When SiMe3(OH) adsorbed on Ir(111), with a quarter layer of O in fcc hollows (2×2) (coverage 0.98 per nm², intact) is calculated with rev-vdW-DF2, the minimum O-Ir distance between adsorbate O and surface Ir is 2.22 angstrom.